DFT results

With r2SCAN, we obtain for cleavage through a sheet of interstitial F in the (100) plane of Cu in Fm-3m (3.92 F per nm² or 1 per 4 primitive cells of the plane, neutral cell, cut between atomic planes 1.79 Å apart) (remark: not checked against measurements) a change in relaxed work of separation per F atom (bulk-to-surface segregation energy, negative if embrittling) of -3.42 eV, a change in relaxed work of separation ΔW_sep/W_sep,0 relative to the pure crystal of -61.7 % and a relaxed cleavage energy (sum over both faces) of 1.334 J m-2.

With PBEsol on rescaled r2SCAN geometries, we obtain for cleavage through a sheet of F on N sites in the (10-10) plane of TaN in P-6m2 (WC-type structure, 2.95 F per nm² or 1 per 4 primitive cells of the plane, neutral cell, cut between atomic planes 1.70 Å apart, with N outermost on one side and Ta on the other) (remark: not checked against measurements; may be of another magnetic state; the clean faces are a reconstruction, which may need heat to form) a change in relaxed work of separation per F atom (bulk-to-surface segregation energy, negative if embrittling) of -4.60 eV, a change in relaxed work of separation ΔW_sep/W_sep,0 relative to the pure crystal of -52.3 % and a relaxed cleavage energy (sum over both faces) of 2.00 J m-2.

With r2SCAN+rVV10 on r2SCAN geometries, we obtain for cleavage through a sheet of interstitial F in the (111) plane of Rh in Fm-3m (4.0 F per nm² or 1 per 4 primitive cells of the plane, neutral cell, cut between atomic planes 2.19 Å apart) (remark: not checked against measurements; r2SCAN probably overstates the clean faces' magnetism) a change in relaxed work of separation per F atom (bulk-to-surface segregation energy, negative if embrittling) of -5.42 eV, a change in relaxed work of separation ΔW_sep/W_sep,0 relative to the pure crystal of -65.2 % and a relaxed cleavage energy (sum over both faces) of 1.849 J m-2.